Compound, System, Theory, Remark, Shortest Re-Re bond length in the cluster [angstrom], Shortest adsorbate–S(surface) distance [angstrom], q_B(cluster) [e], "Cluster-projected net spin moment, Hirshfeld scheme [μB]", Cluster/support interaction energy with the isolated cluster kept at its adsorbed geometry (positive for attraction) [eV]
Re_6 cluster on a 1T-HfS2 monolayer, most stable isomer lying flat on the surface, r²SCAN+rVV10, the flat form isn't level, 2.24, 2.25, 1.21, 0.1, 7.47
"Re4 cluster on defective freestanding 1L-MoS2, with 1 of every 16 top-face S atoms missing", most stable isomer lying flat on the surface, r²SCAN+rVV10, the flat form isn't level, 2.27, 2.28, 1.09, 0.2, 7.69